Computed values

crystal; system; functional; remark; E_b for Lu_Hf¹⁻ + N_O²⁺ -> (Lu_Hf–N_O)¹⁺ (energy cost of separating the pair) [eV]
m-hafnium(IV) oxide; N_O-Lu_Hf complex; r2SCAN; the host may rearrange around Lu_Hf–N_O(+1); 0.60